- BiSbTe3, sheet: PBE+D3(BJ) E_vac − E_VBM 5.05 eV
- Ag2AlInTe4 in P2221, 2/2 superlattice: LDA volume per atom 30.4 Å³ per atom
- CoFeMn in I4mm: r2SCAN (remark: doubtful: it includes the strain energy of another functional's geometry) heat of formation 0.01 eV atom⁻¹
- Ba2Sb in I4/mmm: PBEsol density of electronic states g(E) within roughly 0.4 eV on either side of the Fermi level 0.731 states/eV per atom